{"compound": "hydroxylated monoclinic HfO2(-111), with 2.3 terminal OH and 2.3 bridging OH per nm²", "system": "band of the antisymmetric C-H stretch of CH3 bonded to Si (6 modes per cell) at the reacting site after the step O-H* + SiMe3(NMe2) → O-SiMe3* + HNMe2, 1.3 nm² cell", "method": "PBEsol", "remark": "not checked against measurements; the product may have lower forms; rough, from few k-points", "per-cell infrared absorption intensity summed over x and y in the surface plane [km/mol]": 25}
{"compound": "bare Si(001) slab with the (2×1) reconstruction", "system": "band of the Si-N stretch of NH2 bonded to Si (mixed with the motion of the slab's own bonds; one mode per cell) at the reacting site after the step NH3(g) → NH2* + H* (at the two atoms of one dimer (bare Si and bare Si)), A_cell = 2.4 nm²", "method": "PBEsol", "remark": "not checked against measurements; the product may have lower forms", "infrared band strength per cell for out-of-plane polarisation [km/mol]": 13}
{"compound": "bare β-Si3N4(0001)", "system": "band of the antisymmetric deformation of CH3 bonded to N (the lower in wavenumber of 2 such; one mode per cell) at the reacting site after the step Hf(NEtMe)4 → Hf(NEtMe)3* + NEtMe*, 1.5 nm² cell", "method": "r2SCAN+rVV10", "remark": "not checked against measurements; the product may have lower forms", "infrared band strength per cell for out-of-plane polarisation [km/mol]": 1.0}
{"compound": "amorphous SiO2 surface carrying 4.1 × 10¹⁴ OH/cm²", "system": "band of the umbrella of CH3 bonded to O (2 modes per cell) at the reacting site after the step O-H* + SiPh(OMe)3 → O-SiPh(OMe)2* + MeOH, A_cell = 1.5 nm²", "method": "rev-vdW-DF2", "remark": "not checked against measurements; one small patch, and a learned potential made the glass; the product may have lower forms", "infrared band strength per cell for out-of-plane polarisation [km/mol]": 0.2}
{"compound": "hydroxylated alpha-Al2O3 (0001) carrying 15.3 × 10¹⁴ bridging OH/cm²", "system": "band of the O-H stretch of hydrogen-bonded OH bonded to two Al (2 modes per cell) at the reacting site before the step O-H* + MoOCl4 → O-MoOCl3* + HCl, A_cell = 1.4 nm²", "method": "PBEsol", "remark": "not checked against measurements; rough, from few k-points", "per-cell infrared absorption intensity summed over x and y in the surface plane [km/mol]": 1400}